Simulation summary

β-Si3N4 (space group P63/m), C on Si's site next to O on N's site, charge -1, C1 symmetry, local vibrational mode: the highest of 2, mainly a stretch of N-C, in a phonon gap / DFT-r2SCAN (remark: its lab check passed, but had no case like this) / harmonic wavenumber: 821 cm-1 / harmonic wavenumber (¹³C in place of ¹²C at the defect's C): 817 cm-1 / harmonic wavenumber (¹⁵N in place of ¹⁴N at an N 1.54 Å from the defect's C): 811 cm-1
Ge-substituted Hf<sub>0.5</sub>Zr<sub>0.5</sub>O<sub>2</sub> with the tetragonal P42/nmc structure and an Ge cation fraction of 9.38%, stress-free, one quasi-random Zr15Hf14Ge3O64 cell / r²SCAN+rVV10 (remark: this method missed its lab check) / energy relative to the polar Pca21 phase: -17.8 meV per formula unit